First-principles data

## LaBiTiO6 [P312]
r2SCAN+rVV10 results
bulk modulus: 134 GPa

## Ti2Re3Al [P63/mmc]
r2SCAN results
bulk modulus: 232 GPa

## MnMo$_{3}$Si$_{8}$ [C2/m]
r2SCAN results
bulk modulus: 204 GPa

## Ni2SnO4 [Fd-3m]
r2SCAN+U results
bulk modulus: 184 GPa

## Fe$_{4}$SiSb$_{2}$ [I4/mcm]
r2SCAN results
bulk modulus: 93 GPa

## BeZnPb$_{4}$Si$_{4}$O$_{14}$ [P$\bar{4}$]
r2SCAN results
bulk modulus: 93 GPa

## half-Heusler SnCoZr
r2SCAN results
bulk modulus: 120 GPa

## Zr$_{3}$YN$_{4}$ [Pm$\bar{3}$m]
r2SCAN results
bulk modulus: 238 GPa

## Mn6Ge [C2/m]
r2SCAN results
bulk modulus: 85 GPa

## Ga$_{15}$V$_{48}$BC$_{15}$N [P1]
r2SCAN results
bulk modulus: 200 GPa

## Ga$_{4}$Au$_{2}$PtCs [P4/mmm]
r2SCAN+rVV10 results
bulk modulus: 33 GPa

## In$_{20}$Nb$_{7}$Zr [Cmcm]
r2SCAN results
bulk modulus: 97 GPa

## TiFeO$_{3}$ [P$\bar{1}$]
r2SCAN+U results
bulk modulus: 185 GPa
expt.: TiFeO3 (ilmenite, R-3): bulk modulus = 170 GPa (refined with K' = 8)

## Ni$_{3}$GeSb [Pnma]
r2SCAN results
bulk modulus: 153 GPa

## MgSnO2(OH)2 [Pm]
r2SCAN+rVV10 results
bulk modulus: 96 GPa

## IrTi$_{2}$Li [P4/nmm]
PBEsol results
bulk modulus: 65 GPa